Simulation summary

| Compound | Space group | Case | Method | Remark | Result |
|---|---|---|---|---|---|
| gaseous InMe2(NHtBu) | - | name: (tert-butylamido)dimethylindium | ωB97M-V//ωB97X-D3(BJ) | - | E(cation//cation) − E(cation//neutral) -0.60 eV |
| Si(100)-(2×1):H with one H per dimer atom | - | GeCl4 adsorbed, cell footprint 1.18 nm², gas pressure set to 10 Pa | transition-state theory on ωB97M-V//r²SCAN+rVV10 | not checked against measurements | common logarithm of the fraction of sites occupied by the intact molecule at equilibrium at 250 °C, disregarding reactions -8.5 |
| amorphous InGaZnO4 | - | O atom (bonded to 3 In and 1 Zn; 2.82 Å from the defect) at an O vacancy (charge 0; the missing O was bonded to 3 In and 1 Ga; nearest metals Ga at 1.4 Å, In at 1.9 Å, In at 2.2 Å, In at 2.6 Å and Ga at 3.4 Å) | DFT (r2SCAN) | not checked against measurements; a learned potential made the glass; with the core hole its sign may differ | O 1s XPS binding energy shift (initial-state approximation) referenced to the mean of all O sites in the defect-free film -0.23 eV; initial-state ΔBE(O 1s) vs. the same atom without the defect 0.28 eV |
| quartz-type germania | - | O monovacancy paired with a H interstitial, charge 0, spin 1/2, about C1 symmetry, nucleus: Ge with 3 O at 1.78 to 2.17 Å, 2.78 Å from the atom with the most spin | hybrid DFT (HSE06) | this charge is never the stable one | e²qQ/h of ⁷³Ge -103 MHz; asymmetry parameter of the electric-field-gradient (EFG) tensor 0.55; local spin population from Voronoi analysis 0.205 electrons; net s-electron spin within the atom's projector augmented-wave sphere 0.168 electrons; integrated p spin density inside the atomic PAW sphere 0.023 electrons; atomic d spin population ρ$_{d}$ (PAW sphere) 0.003 electrons |
| single N-for-O substitution in an amorphous oxide with cation composition In:Ga:Zn = 3:2:1 | - | on O site, pre-defect bond distances 1.97 Å to Ga and 2.12/2.19/2.22 Å to In | DFT (r2SCAN) | a learned potential made the glass; not checked against measurements, and a related check on crystals missed; a single hole may be bound too weakly; one site in one model | (1+/0) CTL below the CBM 1.12 eV; (0/1-) CTL below the CBM 0.22 eV; (1+/0) CTL above the VBM 0.21 eV; (0/1-) CTL above the VBM 1.11 eV |
| α-silicon nitride | - | As substitutional on Si, substitutional on Wyckoff letter c (multiplicity 6), nitrogen coordination number 4, mean neighbour distance 1.74 Å | hybrid DFT (HSE06) | - | nearest-neighbor As-N distance (charge state +1) 1.77 angstrom; As displacement from the ideal lattice site, charge state +1 0.01 angstrom; nearest-neighbor As-N distance (charge state -1) 1.88 angstrom; As displacement from the ideal lattice site, charge state -1 1.48 angstrom; nearest-neighbor As-N distance (charge state -3) 1.91 angstrom; As displacement from the ideal lattice site, charge state -3 1.73 angstrom |
| isolated neutral B–Au atom pair | - | lowest state found, referenced to the free atoms | scalar-relativistic Hartree-Fock | not checked against measurements | pair potential V(r) at r = 0.5 Å 633.7 eV; pair potential V(r) at r = 0.6 Å 362.8 eV; pair potential V(r) at r = 0.7 Å 214.1 eV; pair potential V(r) at r = 0.8 Å 125.0 eV; pair potential V(r) at r = 0.9 Å 73.76 eV; pair potential V(r) at r = 1 Å 43.99 eV |
| fourth transition state in the aqueous cleavage of the Si-N bond of Si(NH2)F2-NHSiH3 (a cluster model of silicon nitride) by water | - | 3 further explicit waters, in pure water, associative path; at this point: Si-O forms | B3LYP-D4/C-PCM | - | r(Si–N_leaving) 1.743 angstrom; imag. freq. (abs. value) 69 cm⁻¹; interatomic distance r(Si-O) for the developing bond 2.434 angstrom; ∠(incoming group···central atom–leaving group) 174 ° |
| MoO$_{2}$/Mo(321) adsorption system | - | - | optB88-vdW//rev-vdW-DF2 | the same calculation in rev-vdW-DF2 missed its lab check | chemisorption or physisorption energy (negative if bound) -7.57 eV; formation energy E$_{f}$ with respect to solid molybdenum and gaseous H$_{2}$O and H$_{2}$ -3.59 eV |
| indium(III) antimonide (InSb) | F$\bar{4}$3m | intrinsic stacking fault (ISF) on (111), ε$_{zz}$ = +3% (z ∥ plane normal), enthalpy at the corresponding fixed σ$_{zz}$ | HSE06 on r²SCAN geometries | not checked against measurements; the cell has little or no gap | planar fault energy 25.8 mJ/m² |
| solid C4H9F3Si (SMILES C[Si](C)(C)C(F)(F)F) | - | P21/m phase, molecular solid, 2 formula units in each primitive cell | r²SCAN+rVV10//rev-vdW-DF2 | the same calculation in rev-vdW-DF2 missed its lab check on differences between like compounds; melting and decomposition are ignored | log₁₀(P$_{sat}$/Pa) at -100 °C -2.2; log₁₀(P$_{sat}$/Pa) at -50 °C 1.5; log₁₀(P$_{sat}$/Pa) at 0 °C 3.8; log₁₀(P$_{sat}$/Pa) at 25 °C 4.6; sublimation point at 1 Torr 235 K |
| aqueous Si–Si bond cleavage in Si(SiH$_{3}$)F$_{2}$-SiH$_{3}$ (a cluster model of silicon) by H2O with the assistance of H$_{3}$PO$_{4}$ | - | extra explicit waters: 3, etchant: 1 M, mechanism: associative | r²SCAN-D4/SMD//B3LYP-D4 | this method missed its lab check | activation free energy at 25 °C (largest rise from the reactants or any earlier minimum) 80.8 kJ/mol; log10 of the reaction rate per bond in 1/s from the Eyring equation at 25 °C with 1 M etchant -1.4 |